Computed values

orthorhombic Y2FeC [Immm, No. 71] by r2SCAN+rVV10 -> E_exfol 112.7 meV/Å^2, energy per atom required to isolate a layer from the bulk 371 meV per atom, density of states D(E_F) of the free-standing layer 0.71 per eV per atom, single-layer work function Φ 3.57 eV, vertical distance between the top and bottom atoms of a layer 3.31 Å
orthorhombic NH4NaSO4·2H2O(001) [P212121, No. 19], H-terminated, with H and 2 O beneath, from the bulk band edges by r2SCAN+rVV10 -> ionization potential (IP) 7.05 eV
orthorhombic PrRhSi2(010) [Cmcm, No. 63], Si-terminated, with Pr beneath by DFT-r2SCAN -> surface relaxation Δz of the outer Si atoms (relative to the slab center, outward positive) -0.15 Å
monoclinic Ba2Ta6O15(TeO3)2(111) [C2/m, No. 12], O-terminated, with O, Te, O, Ba and O beneath by DFT-r2SCAN -> surface formation energy 0.84 J/m²
monoclinic Cu2CdSiTeSe3(110) [Cm, No. 8], terminated by a half layer of Cd, with Te beneath, from the bulk band edges by DFT-r2SCAN -> ionization potential (IP) 4.67 eV
Ba2HfSe2S2 [I4/mmm], N on Se's site by r2SCAN+rVV10 with HSE06 band edges (remark: further charges may be stable) -> number of unpaired spins in charge state 0 1, number of unpaired spins in charge state -1 0.00
Sb1.5Y0.5S3 [Pnma], random alloy by r2SCAN+rVV10 -> ΔE_f -0.83 eV/atom
orthorhombic Sr3ZnGa [Cmcm, No. 63] by r2SCAN+rVV10 -> E_exfol 49.5 meV/Å^2, energy per atom required to isolate a layer from the bulk 151 meV per atom, density of states D(E_F) of the free-standing layer 0.64 per eV per atom, single-layer work function Φ 2.83 eV, net magnetic moment of the monolayer 0.49 μB per formula unit
Ti2Se3 [R-3], (10-10) surface, ending in Ti2Se3 over Ti2Se3 by DFT-r2SCAN -> E_vac − E_F 5.00 eV
NaCu2(SeO4)2(OH)2 [C2/m], (20-3) surface, ending in OH (out of O5H) over 4 O (out of O5H) and Se, from the bulk band edges by DFT-r2SCAN -> conduction band minimum below the vacuum level 6.41 eV
alpha-platinum(IV) oxide [P63mc, No. 186], C replacing O, 2b site (1/3, 2/3, 0.39) by r2SCAN+rVV10 with HSE06 band edges (remark: further charges may be stable) -> number of unpaired spins in charge state 0 0.00, number of unpaired spins in charge state -1 1
hexagonal Zr5Ge3(10-11) [P63/mcm, No. 193], Ge-terminated, with Zr beneath by DFT-r2SCAN -> E_vac − E_F 3.50 eV